Simulation summary

At the r2SCAN+rVV10 level, Rb3La3PaSe8 [R-3m] shows an electrons per atom (filled shells, Pa 5f) of 1.8, a band centre from the valence band top (filled shells, Pa 5f) of -0.99 eV, an electrons per atom (filled shells, Se 4p) of 4.7 and a band centre from the valence band top (filled shells, Se 4p) of -2.84 eV.

According to r2SCAN, intermetallic Mg<sub>3</sub>RhCu<sub>2</sub> [P-3m1] has an electrons per atom (filled shells, Rh 4d) of 9.0, a band centre from the Fermi level (filled shells, Rh 4d) of -2.10 eV, an electrons per atom (filled shells, Cu 3d) of 9.9 and a band centre from the Fermi level (filled shells, Cu 3d) of -3.17 eV.

According to r2SCAN, K2ZrF6 [C2/c] has an electrons per atom (filled shells, K 3p) of 6.0, a band centre from the valence band top (filled shells, K 3p) of -9.45 eV, an electrons per atom (filled shells, Zr 4d) of 1.5, a band centre from the valence band top (filled shells, Zr 4d) of -2.90 eV, an electrons per atom (filled shells, F 2p) of 5.6 and a band centre from the valence band top (filled shells, F 2p) of -1.54 eV.

At the r2SCAN level, intermetallic NiRh<sub>9</sub>Ir<sub>2</sub> [P4/mmm] shows an electrons per atom (filled shells, Ni 3d) of 8.7, a band centre from the Fermi level (filled shells, Ni 3d) of -2.11 eV, an electrons per atom (filled shells, Rh 4d) of 8.2, a band centre from the Fermi level (filled shells, Rh 4d) of -3.20 eV, an electrons per atom (filled shells, Ir 5d) of 7.8 and a band centre from the Fermi level (filled shells, Ir 5d) of -3.67 eV.

At the r2SCAN level, Mg2Rh [Pnma] shows an electrons per atom (filled shells, Rh 4d) of 9.0 and a band centre from the Fermi level (filled shells, Rh 4d) of -1.94 eV.

At the r2SCAN+rVV10 level, Mg<sub>3</sub>HgCl<sub>8</sub> (magnesium mercury chloride) [R-3m] shows an electrons per atom (filled shells, Hg 5d) of 10, a band centre from the valence band top (filled shells, Hg 5d) of -5.26 eV, an electrons per atom (filled shells, Cl 3p) of 5.7 and a band centre from the valence band top (filled shells, Cl 3p) of -1.98 eV.

At the r2SCAN level, Rb<sub>3</sub>Ac(BO<sub>3</sub>)<sub>2</sub> [P-3m1] shows an electrons per atom (filled shells, B 2p) of 1.1, a band centre from the valence band top (filled shells, B 2p) of -3.90 eV, an electrons per atom (filled shells, O 2p) of 4.9 and a band centre from the valence band top (filled shells, O 2p) of -2.30 eV.

According to r2SCAN, intermetallic Sc<sub>2</sub>Co [I4/mmm] has an electrons per atom (filled shells, Sc 3d) of 1.9, a band centre from the Fermi level (filled shells, Sc 3d) of -1.59 eV, an electrons per atom (filled shells, Co 3d) of 7.8 and a band centre from the Fermi level (filled shells, Co 3d) of -2.18 eV.

At the r2SCAN level, Nb<sub>2</sub>CuAs (niobium copper arsenide) [P2<sub>1</sub>/m] shows an electrons per atom (filled shells, As 4p) of 3.7 and a band centre from the Fermi level (filled shells, As 4p) of -5.05 eV.

According to r2SCAN, intermetallic Sc<sub>3</sub>Ni<sub>5</sub>Ga<sub>6</sub> [Pmmn] has an electrons per atom (filled shells, Sc 3d) of 1.9, a band centre from the Fermi level (filled shells, Sc 3d) of -2.18 eV, an electrons per atom (filled shells, Ni 3d) of 8.9, a band centre from the Fermi level (filled shells, Ni 3d) of -2.01 eV, an electrons per atom (filled shells, Ga 4s) of 1.1 and a band centre from the Fermi level (filled shells, Ga 4s) of -7.00 eV.

At the r2SCAN level, intermetallic VFeCoSn [F-43m] shows an electrons per atom (filled shells, Sn 5s) of 1.3, a band centre from the Fermi level (filled shells, Sn 5s) of -9.02 eV, an electrons per atom (filled shells, Sn 5p) of 3.3 and a band centre from the Fermi level (filled shells, Sn 5p) of -4.23 eV.

At the r2SCAN level, intermetallic Y<sub>3</sub>CoGa [C2/m] shows an electrons per atom (filled shells, Y 4d) of 2.0, a band centre from the Fermi level (filled shells, Y 4d) of -1.48 eV, an electrons per atom (filled shells, Co 3d) of 7.9, a band centre from the Fermi level (filled shells, Co 3d) of -1.84 eV, an electrons per atom (filled shells, Ga 4s) of 1.2 and a band centre from the Fermi level (filled shells, Ga 4s) of -6.20 eV.